an O vacancy with added F near the interface of monoclinic HfO2(001) on amorphous SiO2, 6.2 Å into the amorphous SiO2 from interface 1
functional: TASK
remark: one site in one model; a metastable level in HSE06; the same calculation in HSE06 missed its lab check
transition level above valence band of monoclinic HfO2 (+1/0): 4.18 eV
transition level above valence band of monoclinic HfO2 (0/-1): 4.32 eV